DFT results

According to PBEsol+DMFT, tetragonal Mn2OSe (#122) (on the lattice of Cd2OSe) has a maximum long-time d-shell magnetic moment in the paramagnetic phase of 4.867 Bohr magnetons and a max. d-shell μ_inst of 4.880 Bohr magnetons.
According to r²SCAN, rhombohedral LaBiGa2O6 (#146) has a hole eff. mass (directional harmonic avg.) of 1.760 m_0.
According to r2SCAN+D3(BJ), tetragonal Cd2GeSiN4 (#82) has a lowest Γ-point phonon frequency excluding acoustic modes (imaginary reported as negative) of 123.9 cm-1, a direction-averaged optical dielectric constant of 5.642, a n_avg (long-wavelength limit, mean over directions) of 2.375 and an extraordinary minus ordinary refractive index of -0.048.
According to CHGNet 0.3.0 (machine-learned potential), monoclinic SnGeSi6 (#6) (+2.25% shear strain between [100] and [001]) has an energy difference ΔE with respect to the unstrained lattice of 0.372 meV/atom and a shear stress σs of 0.254 GPa.
According to r2SCAN-L, Al3N2P (P3m1) (+3% shear strain between [0001] and [11-20]) has a calculated energy band gap of 0.0 eV.
According to r²SCAN, tetragonal TaRhNiCu (#119) has a length of lattice vector a of 3.812 Å, a lattice constant c of 7.296 Å, a ρ of 12.72 g/cm^3 and an average nearest-neighbor distance of 2.638 Å.
According to DFT-LDA, YPd7 (Fm-3m) has a D(E) averaged from about 0.2 eV below to about 0.2 eV above EF of 1.079 states/eV per atom.
According to r²SCAN, Na2PdH6 (Fm-3m) (+3% uniaxial strain along [001], other dimensions held) has an ε(0) of 7.
At the HSEsol level, CaYCuSi (F-43m) shows a bulk modulus of 66 GPa.
At the r²SCAN level, Zr3NbN4 (Pmm2) shows a formation enthalpy of -1.7 eV per atom.
At the HSE06+D3 level, tetragonal xenon(II) bromide (XeBr2) (#139) shows a ρ of 2.981 g/cm^3, an average nearest-neighbor distance of 2.720 Å, a length of lattice vector a of 5.854 Å, a lattice constant c of 9.466 Å and a mean first-shell distance at the Br site of 2.286 Å.
At the MEAM (force field) level, L11 PtCu (+3% biaxial strain in the (11-20) plane) shows an average volume per atom of 14 Å³/atom.